DFT results

At the scalar-relativistic Hartree-Fock level, the Te + Re system (two neutral atoms in free space) (lowest electronic state found, head-on collision, by centre-of-mass energy) (remark: not checked against measurements; lacks spin-orbit coupling, which matters here) shows a minimum internuclear distance at a collision energy of 1 eV of 2.162 Å, a minimum internuclear distance at a collision energy of 3 eV of 2.038 Å, a minimum internuclear distance at a collision energy of 10 eV of 1.828 Å, a minimum internuclear distance at a collision energy of 30 eV of 1.585 Å, a minimum internuclear distance at a collision energy of 100 eV of 1.282 Å and a minimum internuclear distance at a collision energy of 300 eV of 1.011 Å.

According to r2SCAN+rVV10, GaMe3 adsorbed on bare wurtzite ZnO(10-10) (coverage 0.75 per nm², intact) (remark: partly dissociated, with a bond stretched by over 18%) has a sum of the net atomic Bader charges over the adsorbate of 0.15 e and a vacuum level shift upon adsorption of -0.10 eV.

According to PBEsol, the band of the Si-H stretch of SiH bonded to two Ge and Si (one mode per cell) at the reacting site after the step Si2H6(g) → Si2H5* + H* (at the two atoms of one dimer (bare Si and bare Si)) on clean Si0.25Ge0.75(001)-2×1 (2.5 nm² cell) (remark: the product may have lower forms) has an average interatomic distance in the bonds that stretch of 1.508 Å.

According to transition-state theory on HSE06-D3(BJ)//r2SCAN+rVV10, the reaction O-H* + Ru(acac)2(CO)2 → O-Ru(acac)(CO)2* + Hacac (Ru(acac)2(CO)2 = bis(acetylacetonato)dicarbonylruthenium) on SiOCH model surface of methylated a-SiO2 (2.8 Si-CH3/nm², 1.4 OH/nm²) (1.45 nm² cell, gas at 10 Pa) (remark: r2SCAN+rVV10 missed its lab check on sticking probabilities; one patch of a glass that a learned potential made; the slab may have a lower form) has a log10 of the forward rate constant from the adsorbed state (s⁻¹) at 250 °C of 1.9.

According to r2SCAN on HSE06 geometries, a zinc substitutional on silicon in 4H-SiC (#186) (4H polytype, charge +1, spin 3/2, on the hexagonal site of Si, about C3v symmetry, nucleus: Si with 4 C at 1.87 to 1.89 Å, 1.87 Å from the atom with the most spin, mean of 3 alike) has a net spin within the atom's Voronoi cell of 0.006 electrons.

At the optB88-vdW//rev-vdW-DF2 level, the reaction CH3CHCH* → CH2CHCH* + H* on Co/Si-terminated CoSi2(110) (remark: the same calculation in rev-vdW-DF2 missed its lab check) shows an Ea from the adsorbed reactant of 1.00 eV.

At the r2SCAN on HSE06 geometries level, a vacancy on the aluminum sublattice in alpha-Al2O3 (#167) (charge -2, spin 1/2, about C1 symmetry, nucleus: O with 4 Al at 1.86 to 2.04 Å, 2.5 Å from the atom with the most spin) (remark: in a test radical the isotropic part was over 25% off the all-electron value) shows a ¹⁷O isotropic hyperfine coupling constant of -20.8 MHz and an axial component of the ¹⁷O hyperfine tensor, (A∥ − A_iso)/2 of -21.3 MHz.

According to DD-PBE0 on HSE06 geometries, a copper substitutional on hafnium in monoclinic ZrHfO4 (#7) (polar orthorhombic phase, Hf and Zr in alternate (001) planes, charge +1, spin 2, about C1 symmetry, nucleus: Cu with 6 O at 1.94 to 2.22 Å, part of the defect and with the most spin) (remark: this charge is never the stable one; a lower, rearranged state exists) has a net spin within the atom's Voronoi cell of 0.994 electrons.

According to DD-RSH-CAM, an yttrium substitutional on silicon in tetragonal HfSiO4 (#141) (remark: this method missed its lab check) has an acceptor ionization energy (0/−) of 2.66 eV and a trap depth Ec − Et (0/−) of 6.20 eV.

According to HSE06, interstitial C in diamond cubic Si (Fd-3m) (charge +1, spin 1/2, about C2v symmetry) has a N↑ − N↓ summed over all C atoms of 0.57 electrons and a N↑ − N↓ summed over all Si atoms of 0.43 electrons.

According to ωB97M-V//ωB97X-D3(BJ), gaseous TeMe⁺ (triplet, cation of: methyltellurium) (remark: the singlet is spin-contaminated, so the true gap is probably about twice this) has a singlet–triplet electronic energy gap (ES − ET) of 0.33 eV.

According to HISS + transition-state theory with r2SCAN prefactors, H interstitial in 2:1:2 (In:Ga:Zn) amorphous In-Ga-Zn oxide (mean over sites) (remark: a learned potential made the glass; not checked against measurements; in r2SCAN it would probably ionise first at some sites) has a log10 of the hop rate (s⁻¹) for the lowest-barrier H jump between metal atoms, charge state -1, 100 °C of 0.7, a log10 of the hop rate (s⁻¹) for the lowest-barrier H jump between metal atoms, charge state -1, 250 °C of 4.3 and a log10 of the hop rate (s⁻¹) for the lowest-barrier H jump between metal atoms, charge state -1, 400 °C of 6.3.

At the PW6B95-D3(BJ)//ωB97X-D3(BJ) level, the gas-phase reaction Zr(N(CH3)2)4 + Si(NH2)4 → Zr(NHSi(NH2)3)(N(CH3)2)3 + HN(CH3)2 (second reactant: a molecular model of an amino group; surface modeled: silicon nitride) (remark: not checked against measurements; another of the model's groups binds in the highest saddle, which may lie too low) shows an enthalpy of activation at 298 K (singlet pathway, from separated reactants) of -24.5 kJ/mol.

At the LDA level, P42/nmc-phase Hf0.5Zr0.5O2 whose cation sites are 3.12% Zn and whose O sites are 1.56% vacant, the vacancies compensating the dopant (clamped to the polar phase's (111) plane at 0% biaxial strain, in its own lowest orientation, one quasi-random Zr16Hf15ZnO63 cell) (remark: the same calculation in r2SCAN+rVV10 missed its lab check) shows a mean static dielectric constant at fixed strain of 45.7, a clamped out-of-plane static dielectric constant, with the fourfold axis tilted about 55° from the normal of 48.4, a minimum principal static dielectric constant (clamped, constant strain) of 20.2, a middle eigenvalue of the static dielectric tensor at fixed strain of 52.7 and a largest principal static dielectric constant at fixed strain of 64.4.

According to transition-state theory on rev-vdW-DF2//r2SCAN+rVV10, the reaction MoCl5 → MoCl4* + Cl* at a full inhibitor layer of 2,2,6,6-tetramethyl-3,5-heptanedione (enol) (bound by Hthd → C11H19O2* + ½ H2; 1.3 per nm²), less one molecule per cell, on bare (110) face of tungsten (1.48 nm² cell, gas at 10 Pa) (remark: not checked against measurements; an unconfirmed saddle; other bonds change too; with estimated vibrations) has a log10 of the net rate per site in s⁻¹ at 250 °C, ignoring competing reactions of 4.1, a log10 of the net rate per site in s⁻¹ at 400 °C, ignoring competing reactions of 4.1 and a log10 of the net rate per site in s⁻¹ at 550 °C, ignoring competing reactions of 4.0.

At the r2SCAN+rVV10 level, monoclinic (P21/c) HfO2 with Sc on 6.25% of the cation sites, compensating vacancies on 1.56% of the O sites and uncompensated vacancies on 3.12% of the O sites (stress-free, one quasi-random Hf30Sc2O61 cell) shows an effective coordination number of Sc of 6.1, an average bond distance of Sc to its bonded neighbors of 2.122 Å, an effective coordination number of Hf of 6.5, an average bond distance of Hf to its bonded neighbors of 2.121 Å, an effective coordination number of O of 3.4 and an average bond distance of O to its bonded neighbors of 2.122 Å.

According to harmonic transition-state theory on optB88-vdW//rev-vdW-DF2, the Langmuir–Hinshelwood step cyclo[C(C(CH)(CH3))CHCHC(CH2)CHCH](a) + O(a) → cyclo[C(C(C)(CH3))CHCHC(CH2)CHCH](a) + OH(a) over Ru(0001) (remark: the same calculation in rev-vdW-DF2 missed its lab check on barriers) has a common logarithm of the rate constant of the forward reaction in s⁻¹ per site, at 200 °C and unit coverages of -1.0, a common logarithm of the rate constant of the forward reaction in s⁻¹ per site, at 300 °C and unit coverages of 1.5, a common logarithm of the rate constant of the forward reaction in s⁻¹ per site, at 400 °C and unit coverages of 3.3 and a log10(k_rev/s⁻¹) at 300 °C, per site at unit coverages of 4.5.

At the HSE06 on r2SCAN geometries level, an O atom (bonded to 2 In and 2 Ga; to 1 In and 2 Ga without the defect; 2.67 Å from the defect) at an O vacancy holding two H (charge 0; as two H on metals; the missing O was bonded to 3 In and 1 Ga; nearest metals In at 2.2 Å, In at 2.2 Å, In at 2.2 Å, Ga at 2.3 Å and In at 3.1 Å) in amorphous mixed oxide of indium, gallium and zinc in the atomic proportions 4:1:1 (remark: such values missed their lab check; a learned potential made the glass) shows a ¹⁷O C_Q of 2.57 MHz.

At the PBEsol level, rutile TiO2 with 2 Al for Ti and 1 O vacancy in 16 formula units (lowest arrangement found, (100) film at +1% biaxial strain, space group P1, the ideal rutile cell's axes, single domain at 0 K and fixed strain) (remark: the same calculation in r2SCAN+rVV10 missed its lab check; the rutile cell can't hold a distortion that may lower it; the cell is polar, so this may be a frozen ferroelectric's response; r2SCAN+rVV10 missed a lab check of how strain shifts anatase's soft mode; undoped rutile TiO2 comes out much too soft) shows an induced OOP polarization at 1 MV/cm (dielectrically softer sense) of 8.26 μC/cm2 and an electrostatic energy density stored at 1 MV/cm in the dielectrically softer direction along the film normal of 4.22 J/cm³.

According to transition-state theory on optB88-vdW//r2SCAN+rVV10, the reaction [C5HF6O2]* + HfCp(NMe2)3 → NMe2* + [C5HF6O2]Hf(C5H5)(NMe2)2 (HfCp(NMe2)3 = (cyclopentadienyl)tris(dimethylamido)hafnium) at a full inhibitor layer of hexafluoroacetylacetone (enol) (bound by Hhfac + NH2* → C5HO2F6* + NH3; 1.7 per nm²) on amorphous Si3N4 with 4.3 NH2 and 4.3 NH per nm² (1.16 nm² cell, gas at 10 Pa) (remark: not checked against measurements; a higher saddle may lie on the way; its edge-sharing tetrahedra may be unusually reactive; one patch of a glass that a learned potential made; the slab has a lower form; with estimated vibrations) has a log10 of the forward rate constant from the adsorbed state (s⁻¹) at 250 °C of -17.2.

At the scalar-relativistic PBE0 level, the Cu + Ge system (two neutral atoms in free space) (lowest electronic state found, relative to the separate atoms) (remark: not checked against measurements) shows an interatomic potential at 0.6 Å of 804.8 eV, an interatomic potential at 0.7 Å of 465.9 eV, an interatomic potential at 0.8 Å of 277.5 eV, an interatomic potential at 0.9 Å of 166.5 eV, an interatomic potential at 1 Å of 97.61 eV and an interatomic potential at 1.1 Å of 58.21 eV.

According to PBE0-D3(BJ), the gas-phase reaction Ta(SiH3)F4 → Ta(SiH3)F3 + F has a d_reactant(Ta-F), leaving ligand of 1.871 Å, a summed Wiberg-Mayer bond order to the departing ligand of 0.82, a relaxed force constant of the breaking bond of 446 N/m, a Bader charge of the leaving ligand in the reactant of -0.68 e and a bond snapping energy (electronic, unrelaxed fragments) of 627 kJ/mol.

At the CCSD(T)//ωB97X-D3(BJ) level, the gas-phase dissociative ionization e⁻ + SiFClBr → SiClBr⁺ + F + 2 e⁻ (remark: not checked against measurements) shows a 0 K thermochemical limit for the reaction of 14.06 eV.

At the r2SCAN+rVV10//rev-vdW-DF2 level, atomic Si adlayer on Co(0001) (0.85 nm² cell) (remark: not checked against measurements; lies above a mixture of thinner and denser layers in rev-vdW-DF2; its magnetic state may differ from rev-vdW-DF2's) shows an adlayer formation energy per adsorbate at 4.7/nm², with gaseous SiH4 and H2 as reference states of -0.58 eV, an adlayer formation energy per adsorbate at 7.1/nm², with gaseous SiH4 and H2 as reference states of -0.69 eV and an adlayer formation energy per adsorbate at 9.4/nm², with gaseous SiH4 and H2 as reference states of -0.70 eV.

According to scalar-relativistic LDA, the N + Ne system (two neutral atoms in free space) (lowest electronic state found, relative to the separate atoms) (remark: not checked against measurements) has an interatomic potential at 2.2 Å of 0.104 eV, an interatomic potential at 2.4 Å of 0.009 eV and an interatomic potential at 2.6 Å of -0.021 eV.

According to RPBE + a Boltzmann size-effect model, cubic AlAgLi2 (#216) (averaged over orientations, single crystal with fully diffuse surfaces) (remark: not checked against measurements; its bulk resistivity comes from a calculation that missed its lab check) has a ρ(295 K) of a square wire, w = h = 5 nm of 25.2 micro-ohm cm, a ρ(295 K) of a square wire, w = h = 10 nm of 16.2 micro-ohm cm, a ρ(295 K) of a square wire, w = h = 20 nm of 11.6 micro-ohm cm and a ρ(295 K) of a square wire, w = h = 50 nm of 8.97 micro-ohm cm.

At the r2SCAN+rVV10 level, a 4-layer stack of H-MoTe2 in AbA CaC AbA BcB stacking (sites lettered from the bottom, anions in capitals) (remark: not checked against measurements) shows a layer 1 contribution to the CBM (layers counted from the bottom) of 16 %, a layer 2 contribution to the CBM (layers counted from the bottom) of 48 %, a layer 3 contribution to the CBM (layers counted from the bottom) of 29 % and a layer 4 contribution to the CBM (layers counted from the bottom) of 7 %.

At the r2SCAN-D4/SMD//B3LYP-D4 with 12 explicit outer waters level, the complexation reaction [Sb(OH)3] + NH3 → [Sb(NH3)(OH)3] in water (remark: not checked against measurements, and ωB97M-V/SMD's mean absolute error on binding constants is 1.8 log units) shows a log K at 25 °C of -0.1.

According to scalar-relativistic MP2, the B + Co system (two neutral atoms in free space) (lowest electronic state found, head-on collision, by centre-of-mass energy) (remark: not checked against measurements; far from CCSD(T), as second order isn't enough) has a minimum internuclear distance at a collision energy of 1 eV of 1.143 Å, a minimum internuclear distance at a collision energy of 3 eV of 1.103 Å, a minimum internuclear distance at a collision energy of 10 eV of 1.004 Å and a minimum internuclear distance at a collision energy of 30 eV of 0.858 Å.

At the r2SCAN-D4//ωB97X-D3(BJ) level, the gas-phase dissociative ionization e⁻ + Ir(hfac)(CO)2 → Ir(hfac)(CO)⁺ + CO + 2 e⁻ (hfac: hexafluoroacetylacetonato) (remark: not checked against measurements) shows a 0 K thermochemical limit for the reaction of 11.63 eV.

At the HSE06-D3(BJ) on r2SCAN+rVV10 geometries level, the Kr-graphene system (single atom, defect-free sheet, no substrate) (remark: r2SCAN+rVV10 missed its lab check on the few such cases measured) shows a physical adsorption energy (negative = energetically favorable) of -0.137 eV.

According to HISS, molecular N2 trapped interstitially in an amorphous In/Ga/Zn oxide, In:Ga:Zn = 1:1:4 (mean over sites beside voids, Fermi level at the conduction band minimum, against N2 gas) (remark: a learned potential made the glass; not checked against measurements; without dispersion) has a formation energy in charge state 0 of 1.09 eV.